Li2ZrF6 (space group P-31m); HSEsol (remark: the highest of several in any direction); LO phonon at Γ 643 cm⁻¹
scheelite-type barium molybdate; revPBE+D3 (remark: the highest of several in any direction); LO phonon at Γ 886 cm⁻¹
KLuW2O8 (space group C2/c); r²SCANh (remark: the highest of several in any direction); LO phonon at Γ 963 cm⁻¹
orthorhombic aluminum tungstate; r²SCAN+rVV10 (remark: the highest of several in any direction); LO phonon at Γ 1065 cm⁻¹
cubic perovskite barium zirconate; BLYP (remark: the highest of several); LO phonon at Γ 644 cm⁻¹
zero-dimensional perovskite tetracesium lead hexabromide (space group R-3c, no. 167); HSE06 (remark: the highest of several in any direction); LO phonon at Γ 123 cm⁻¹
KPb<sub>2</sub>Cl<sub>5</sub> (potassium lead chloride) (space group P2<sub>1</sub>/c, no. 14); r²SCANh (remark: it relaxed far from the starting structure; the highest of several in any direction); LO phonon at Γ 229 cm⁻¹
orthorhombic terbium manganite; r²SCAN+U (remark: the highest of several in any direction; with HSE06's ε∞); LO phonon at Γ 703 cm⁻¹
tetragonal strontium molybdate; revPBE+D3 (remark: the highest of several in any direction); LO phonon at Γ 892 cm⁻¹
zircon-type scandium phosphate (space group I4<sub>1</sub>/amd, no. 141); r2SCAN (remark: the highest of several in any direction); LO phonon at Γ 1203 cm⁻¹
α-potassium bifluoride; r2SCAN (remark: the highest of several in any direction); LO phonon at Γ 1697 cm⁻¹
K2CrO4 (space group Pnma); revPBE (remark: it relaxed far from the starting structure; the highest of several in any direction); LO phonon at Γ 928 cm⁻¹
huebnerite manganese tungstate; PBE+D3 (remark: D3 may have made this false; the highest of several in any direction); LO phonon at Γ 791 cm⁻¹
bismuthinite (bismuth sulfide); revPBE+D3 (remark: the highest of several in any direction); LO phonon at Γ 298 cm⁻¹
delafossite LaCuO2 (space group R-3m); HSE06+D3 (remark: the highest of several in any direction); LO phonon at Γ 719 cm⁻¹
rock-salt europium selenide; PBEsol (remark: the same as its TO mode, since it is a metal in this method); LO phonon at Γ 150 cm⁻¹ [lab value: zone-centre LO phonon 182 cm⁻¹ (face centered cubic)]
ZrSnS3 (space group Pnma); r²SCAN+rVV10 (remark: the highest of several in any direction); LO phonon at Γ 339 cm⁻¹
pyrochlore yttrium dititanate; r2SCAN (remark: the highest of several); LO phonon at Γ 730 cm⁻¹
Ag2MoO4 (space group Fd-3m); r2SCAN (remark: the highest of several); LO phonon at Γ 864 cm⁻¹
Cs<sub>2</sub>AgBiBr<sub>6</sub> (cesium silver bismuth bromide) (space group Fm-3m, no. 225); RPBE (remark: the highest of several); LO phonon at Γ 147 cm⁻¹
zircon-type neodymium vanadate; revPBE+D3 (remark: the highest of several in any direction); LO phonon at Γ 927 cm⁻¹
scheelite calcium tungstate; PBE (remark: the highest of several in any direction); LO phonon at Γ 870 cm⁻¹
tetragonal potassium copper fluoride (space group I4/mcm, no. 140); HSE06 (remark: the highest of several in any direction); LO phonon at Γ 546 cm⁻¹
cubic cobalt(II,III) oxide; r2SCAN (remark: the highest of several; with HSE06's ε∞); LO phonon at Γ 711 cm⁻¹
zinc aluminate spinel; revPBE+D3 (remark: the highest of several); LO phonon at Γ 809 cm⁻¹
Na<sub>2</sub>Ti<sub>3</sub>O<sub>7</sub> (sodium trititanate) (space group P2<sub>1</sub>/m, no. 11); BLYP (remark: the highest of several in any direction); LO phonon at Γ 894 cm⁻¹
scheelite-type barium tungstate (space group I4<sub>1</sub>/a, no. 88); BLYP (remark: the highest of several in any direction); LO phonon at Γ 851 cm⁻¹
LiV<sub>3</sub>O<sub>8</sub> (lithium trivanadate) (space group P2<sub>1</sub>/m, no. 11); PBE (remark: the highest of several in any direction); LO phonon at Γ 1028 cm⁻¹
bromellite (beryllium oxide); PBE+D3 (remark: the highest of several in any direction); LO phonon at Γ 1090 cm⁻¹ [lab value: zone-centre LO phonon 1085 cm⁻¹ (wurtzite, single crystal, A1)]
PbFCl-type bismuth oxybromide; revPBE (remark: it relaxed far from the starting structure; the highest of several in any direction); LO phonon at Γ 485 cm⁻¹
tenorite (cupric oxide); HSE06+D3 (remark: the highest of several in any direction); LO phonon at Γ 682 cm⁻¹
1T-zirconium disulfide; revPBE+D3 (remark: the highest of several in any direction); LO phonon at Γ 351 cm⁻¹